| Compound | Space group | Case | Theory | Result | measured |
|---|---|---|---|---|---|
| HfMoS₃Te | P3m1, No. 156 | 3 GPa | mBEEF | density of states within about 0.2 eV of the Fermi energy 0.615 states/eV per atom | - |
| Co4NiPtGa6 | I4/mmm | - | HSE06 | ΔEf -0.22 eV/atom | - |
| Hg₃I₃Sb | Pm, No. 6 | - | PBEsol+D3(BJ) | calculated smallest direct gap 0.733 eV | - |
| C₂Ga₂Ti₃V | P3m1, No. 156 | - | MACE-MPA-0 (machine-learned potential) | G_VRH 93.92 GPa; isotropic Young's modulus in the Voigt–Reuss–Hill (VRH) scheme 233.8 GPa; elastic stiffness coefficient c11 280.0 GPa; elastic stiffness coefficient c12 95.22 GPa; elastic stiffness coefficient c13 93.85 GPa; elastic stiffness coefficient c33 249.0 GPa | - |
| wurtzite silicon carbide | - | - | HSE06 | calculated smallest direct gap 5.060 eV | SiC (3C, F-43m): smallest direct gap 6.0 eV (298 K) |
| Y2Co2Te | P-6m2 | - | MACE-MPA-0 (machine-learned potential) | lowest zone-center optical phonon frequency (negative if imaginary) 77.01 1/cm | - |
| CsF₄O₂OsRb | Cm, No. 8 | - | PBEsol | atomic volume 17.7 A^3/atom | - |
| As₄Ca₃Cd₂Cu₂ | P3̄m1, No. 164 | biaxially strained by -1.5% in the (112̄0) plane | PBEsol | atomic volume 20.5 A^3/atom | - |